DFT results

r2SCAN meta-GGA gives a Ga atom (bonded to 4 O; 3.49 Å from the defect) at an O vacancy holding one H (charge -1; as H on metal; the missing O was bonded to 2 Ga and 1 Zn; nearest metals Ga at 1.8 Å, Ga at 1.9 Å, Zn at 2.4 Å, Zn at 3.1 Å and Zn at 3.3 Å) in amorphous InGaZnO4 with a low mass density of 5.24 g cm⁻³ (remark: not checked against measurements; a learned potential made the glass; metals trap two of the electrons, and in HSE06 such forms are almost never as stable as charge +1; without the cell's charged background, about 0.2 eV higher per unit of positive charge; with the core hole its sign may differ) a ΔE_B(Ga 1s, initial state) with respect to the pristine-film Ga average of 0.48 eV and a defect-induced initial-state shift in the Ga 1s binding energy of the same atom of 0.09 eV.

PBEsol ΔSCF on r2SCAN geometries predicts that As on Si's site next to Sn on Si's site in alpha-quartz SiO2 (space group P3221) (charge +1, atom: O with 1 As at 1.67 Å and 1 Sn at 2.00 Å, 1.7 Å from the defect) (remark: such values missed their lab check) has an O 1s BE shift vs. pristine crystal of 1.40 eV.